DFT results

At the DFT (r2SCAN) level, LaRhAuGe2 (P4/nmm) shows a D(E_F) with spin-orbit interaction of 0.45 per eV per atom.
According to DFT (r2SCAN), Hf₂Co₃ (Cmce) has a D(E_F) with spin-orbit interaction of 0.75 per eV per atom and a cohesive energy per atom with spin-orbit coupling (SOC) of 5.41 eV/atom.